DFT results

- sulfur dichloride (P2_1): r2SCAN+D4 mass density 2.13 g/cm^3, energy above the convex hull of competing phases 64 meV atom⁻¹
- LiRbSi2O5 (Cc): r2SCAN meta-GGA mass density 2.47 g/cm^3, energy above the convex hull of competing phases 41 meV atom⁻¹, cohesion energy 5.64 eV/atom
- cesium hexafluoroosmate(IV) (P-3m1): r2SCAN+rVV10 mass density 5.83 g/cm^3, energy above the convex hull of competing phases -28 meV atom⁻¹, cohesion energy 4.29 eV/atom
- Lu2Cs3Cl9 (R3m): r2SCAN+rVV10 mass density 4.10 g/cm^3, energy above the convex hull of competing phases 9 meV atom⁻¹, cohesion energy 4.26 eV/atom